Computed values

Q: What does DFT-PBEsol give for the band of the bend of CH bonded to two C and Si (mixed with the bend of CH bonded to two C; C-C stretch of CH bonded to two C; the highest in wavenumber of 3 such; one mode per cell) at the reacting site after the step Si-H* + CoCp2 → Si-C5H5* + CoH(C5H5) on hydrogen-terminated silicon (100)-(2×1) with one hydrogen atom at each end of every dimer (simulation cell of 1.2 nm²) (remark: not checked against measurements; the product may have lower forms; rough, from few k-points)?
A: The per-cell infrared absorption intensity summed over x and y in the surface plane is 13 km/mol.

Task: estimate the DFT-PBEsol result for the band of the bend of SH bonded to Hf (one mode per cell) at the reacting site after the step O-HfI3* + H2S → O-HfI2(SH)* + HI (earlier: HfI4 binds at O-H and loses I as HI) on α-cristobalite SiO2(101) with a single-silanol density of 4.9 nm⁻² (simulation cell of 1.6 nm²) (remark: not checked against measurements; the product may have lower forms).
Answer: IR intensity per cell with the field normal to the surface 0.0 km/mol

Task: estimate the DFT-PBEsol result for the band of the C-C stretch of CH bonded to two C and Ru (mixed with the bend of CH bonded to two C and Ru; the highest in wavenumber of 3 such; 2 modes per cell) at the reacting site before the step C5H5* → C5H4* + H* (earlier: Cp is adsorbed alone) on pristine Ru(0001) slab (simulation cell of 1.0 nm²) (remark: not checked against measurements).
Answer: IR intensity per cell with the field normal to the surface 0.0 km/mol

Q: What does r2SCAN+rVV10 give for the band of the scissor of CH2 bonded to C and Ir (one mode per cell) at the reacting site after the step Ru(EtCp)2 → C14H17Ru* + H* (Ru(EtCp)2 dissociates at a C-H bond of an ethyl's CH3) on Ir(111)-(2×2)-O (fcc hollow, 1/4 ML) (simulation cell of 1.0 nm²) (remark: not checked against measurements; the product may have lower forms)?
A: The IR intensity per cell with the field normal to the surface is 0.1 km/mol.

Q: What does r2SCAN+rVV10 give for the band of the Ga-O stretch of OH bonded to Ga (the higher in wavenumber of 2 such; one mode per cell) at the reacting site before the step O-H* + WF6 → O-WF5* + HF on amorphous InGaZnO4 surface carrying 6.9 × 10¹⁴ OH/cm² (simulation cell of 1.2 nm²) (remark: not checked against measurements; one small patch, and a learned potential made the glass)?
A: The IR intensity per cell with the field normal to the surface is 23 km/mol.

Q: What does DFT-PBEsol give for the band of the antisymmetric N-H stretch of weakly hydrogen-bonded NH2 bonded to Si (one mode per cell) at the reacting site after the step N-H* + HfCl4 → N-HfCl3* + HCl on amorphous Si3N4 with 4.3 NH2 and 4.3 NH per nm² (1.2 nm² cell) (remark: not checked against measurements; one small patch, and a learned potential made the glass; the product may have lower forms; rough, from few k-points)?
A: The per-cell infrared absorption intensity summed over x and y in the surface plane is 110 km/mol.